formula; system; method; remark; result
a-Si:H with 10 at.% H (H12Si108 model); reaction Si-Si + CH3OH → Si-OCH3 + H-Si of one molecule with one Si-Si bond, at one 2.36 Å bond picked as typical, with the attacked Si bonded to 4 Si, and the leaving Si to 4 Si at angles of 88°, 102° and 111° to the bond; PBE0-D3(BJ) on r2SCAN+rVV10 geometries; "a learned potential made the glass; the highest of 3 saddles"; computed Γ-point band gap of the cell at the transition state 2.10 eV
vitreous ZrSiO4; reaction Si-O + H2 → Si-H + H-O of one molecule with one Si-O bond, at one 1.65 Å bond picked as typical, with the attacked Si bonded to 4 O, and the leaving O to 1 Si and 2 Zr at angles of 98° and 139° to the bond; PBE0-D3(BJ) on r2SCAN+rVV10 geometries; a learned potential made the glass; "computed supercell bandgap at the Γ point prior to insertion of the molecule 6.26 eV; computed HOMO–LUMO gap of the reactant-complex cell at Γ 6.31 eV"
vitreous Zr2Al2O7; reaction Zr-O + NH3 → Zr-NH2 + H-O of one molecule with one Zr-O bond, at one 2.17 Å bond picked as typical, with the attacked Zr bonded to 8 O, and the leaving O to 1 Al and 2 Zr at angles of 97° and 112° to the bond; PBE0-D3(BJ) on r2SCAN+rVV10 geometries; "a learned potential made the glass; the attacked bond doesn't fully break"; "computed Γ-point band gap of the cell at the transition state 5.60 eV; computed Γ-point band gap of the product supercell 6.01 eV"
B-doped silica glass with B/Si = 4/15 (simulated as Si30B8O72); reaction B-O + HCl → B-Cl + H-O of one molecule with one B-O bond, at one 1.37 Å bond picked as typical, with the attacked B bonded to 3 O, and the leaving O to 1 B and 1 Si at an angle of 131° to the bond; PBE0-D3(BJ) on r2SCAN+rVV10 geometries; the glass is a bond-switching model; "computed supercell bandgap at the Γ point prior to insertion of the molecule 8.24 eV; computed HOMO–LUMO gap of the reactant-complex cell at Γ 8.01 eV; computed Γ-point band gap of the product supercell 8.04 eV"
vitreous AlN; reaction Al-N + H2S → Al-SH + H-N of one molecule with one Al-N bond, at one 1.84 Å bond picked for a low transition state, with the attacked Al bonded to 4 N, and the leaving N to 4 Al at angles of 87°, 119° and 125° to the bond; PBE0-D3(BJ) on r2SCAN+rVV10 geometries; "a learned potential made the glass; the attacked bond doesn't fully break"; "computed Γ-point band gap of the cell at the transition state 4.30 eV; computed Γ-point band gap of the product supercell 4.36 eV"
vitreous InGaZnO4; reaction Zn-O + HCl → Zn-Cl + H-O of one molecule with one Zn-O bond, at one 1.92 Å bond picked for a low transition state, with the attacked Zn bonded to 4 O, and the leaving O to 2 Ga and 1 Zn at angles of 122° and 123° to the bond; PBE0-D3(BJ) on r2SCAN+rVV10 geometries; "a learned potential made the glass; the molecule falls apart with no barrier; the attacked bond doesn't fully break"; computed Γ-point band gap of the product supercell 3.38 eV
vitreous Ga2O3; reaction Ga-O + HBr → Ga-Br + H-O of one molecule with one Ga-O bond, at one 1.79 Å bond picked for a low transition state and for a low product, with the attacked Ga bonded to 4 O, and the leaving O to 2 Ga at an angle of 103° to the bond; r2SCAN+rVV10; a learned potential made the glass; computed supercell bandgap at the Γ point prior to insertion of the molecule 2.60 eV
vitreous SrTiO3; reaction Ti-O + HF → Ti-F + H-O of one molecule with one Ti-O bond, at one 1.8 Å bond picked as typical, with the attacked Ti bonded to 4 O, and the leaving O to 1 Ti and 4 Sr at angles of 83°, 86°, 106° and 120° to the bond; PBE0-D3(BJ) on r2SCAN+rVV10 geometries; a learned potential made the glass; computed supercell bandgap at the Γ point prior to insertion of the molecule 5.50 eV
densified glassy SiO2; reaction Si-O + NH3 → Si-NH2 + H-O of one molecule with one Si-O bond, at one 1.62 Å bond picked as typical, with the attacked Si bonded to 4 O, and the leaving O to 2 Si at an angle of 125° to the bond; PBE0-D3(BJ) on r2SCAN+rVV10 geometries; "the glass is a bond-switching model; a higher saddle may lie on the way"; computed Γ-point band gap of the cell at the transition state 7.18 eV
vitreous In2O3; reaction In-O + CH3OH → In-OCH3 + H-O of one molecule with one In-O bond, at one 2.12 Å bond picked for a low product, with the attacked In bonded to 6 O, and the leaving O to 4 In at angles of 94°, 94° and 115° to the bond; r2SCAN+rVV10; a learned potential made the glass; computed supercell bandgap at the Γ point prior to insertion of the molecule 1.18 eV
amorphous HfAl2O5; reaction Hf-O + H2 → Hf-H + H-O of one molecule with one Hf-O bond, at one 1.93 Å bond picked for a low transition state, with the attacked Hf bonded to 7 O, and the leaving O to 2 Hf at an angle of 150° to the bond; PBE0-D3(BJ) on r2SCAN+rVV10 geometries; "a learned potential made the glass; the attacked bond doesn't fully break"; "computed Γ-point band gap of the cell at the transition state 5.92 eV; computed Γ-point band gap of the product supercell 5.40 eV"
Si28B6P4O75 glass (a borophosphosilicate with Si, B and P in the atomic proportions 14:3:2); reaction B-O + HBr → B-Br + H-O of one molecule with one B-O bond, at one 1.35 Å bond picked as typical, with the attacked B bonded to 3 O, and the leaving O to 1 B and 1 Si at an angle of 142° to the bond; r2SCAN+rVV10; "the glass is a bond-switching model; the highest of 2 saddles"; computed Γ-point band gap of the cell at the transition state 4.87 eV
amorphous Si4O5N2; reaction Si-N + H2 → Si-H + H-N of one molecule with one Si-N bond, at one 1.73 Å bond picked as typical, with the attacked Si bonded to 2 O and 2 N, and the leaving N to 3 Si at angles of 131° and 131° to the bond; PBE0-D3(BJ) on r2SCAN+rVV10 geometries; "a learned potential made the glass; the attacked bond doesn't fully break"; computed Γ-point band gap of the product supercell 5.84 eV
vitreous GeSe; reaction Ge-Se + CH3OH → Ge-OCH3 + H-Se of one molecule with one Ge-Se bond, at one 2.4 Å bond picked as typical, with the attacked Ge bonded to 2 Se and 2 Ge, and the leaving Se to 2 Ge at an angle of 96° to the bond; PBE0-D3(BJ) on r2SCAN+rVV10 geometries; "a learned potential made the glass; the search may have missed a lower form"; computed Γ-point band gap of the product supercell 1.85 eV
amorphous Zn2SiO4; reaction Zn-O + HCl → Zn-Cl + H-O of one molecule with one Zn-O bond, at one 1.92 Å bond picked for a low transition state and for a low product, with the attacked Zn bonded to 4 O, and the leaving O to 1 Si and 2 Zn at angles of 94° and 153° to the bond; r2SCAN+rVV10; "a learned potential made the glass; the molecule splits at another bond first; the attacked bond doesn't fully break"; computed Γ-point band gap of the product supercell 2.77 eV
vitreous TeO2; reaction Te-O + NH3 → Te-NH2 + H-O of one molecule with one Te-O bond, at one 1.84 Å bond picked for a low transition state, with the attacked Te bonded to 4 O, and the leaving O to 1 Te; PBE0-D3(BJ) on r2SCAN+rVV10 geometries; "a learned potential made the glass; the attacked bond doesn't fully break"; "computed Γ-point band gap of the cell at the transition state 4.64 eV; computed Γ-point band gap of the product supercell 4.17 eV"